First-principles data

Calculations on a single Rh adatom at an Mg-substituted A-type step of Rh(111), with every second edge atom replaced by Mg with transition-state theory on PBEsol (remark: the same calculation in r2SCAN+rVV10 missed its lab check on barriers; the adatom is metastable, as it's lower once it enters or rearranges the surface; the added element's arrangement is assumed) yield a Γ_hop per path for step descent at 25 °C of 5.1e-11 s⁻¹, a Γ_hop per path for step descent at 100 °C of 1.9e-06 s⁻¹, a Γ_hop per path for step descent at 250 °C of 0.30 s⁻¹ and a Γ_hop per path for step descent at 400 °C of 230 s⁻¹.
With transition-state theory on RPBE with r2SCAN+rVV10's prefactor, we obtain for a single Rh adatom at a close-packed step of Ir(100) (remark: the same calculation in r2SCAN+rVV10 missed its lab check on barriers) a Γ_hop per path for step descent at 25 °C of 1.3e-08 s⁻¹, a Γ_hop per path for step descent at 100 °C of 0.00016 s⁻¹, a Γ_hop per path for step descent at 250 °C of 7.5 s⁻¹ and a Γ_hop per path for step descent at 400 °C of 2900 s⁻¹.
With transition-state theory on RPBE with r2SCAN+rVV10's prefactor, we obtain for a single molybdenum adatom at the B-type step edge, with its triangular microfacet, on copper (111) (remark: the same calculation in r2SCAN+rVV10 missed its lab check on barriers; the adatom is metastable, as it's lower once it enters or rearranges the surface) a Γ_hop per path for step descent at 25 °C of 1400 s⁻¹, a Γ_hop per path for step descent at 100 °C of 91000 s⁻¹, a Γ_hop per path for step descent at 250 °C of 1e+07 s⁻¹ and a Γ_hop per path for step descent at 400 °C of 1.4e+08 s⁻¹.